DFT results

Q: What does r2SCAN give for UO3 [P212121] (+5.4% shear strain between [100] and [010]) (remark: doubtful: two programs disagree under PBEsol)?
A: The shearing stress is 4.979 GPa.